{"compound": "Hf2ZrTiS8", "space_group": "C2/m, No. 12", "system": "two-dimensional crystal, 2-layer", "method": "PBE+D3(BJ)", "electron effective mass m* [m0]": 0.52}
{"compound": "In3PAs2", "space_group": "P3m1", "system": "(11-20) surface, 8.5 Å film", "method": "HSE06", "E_vac − E_VBM [eV]": 5.4}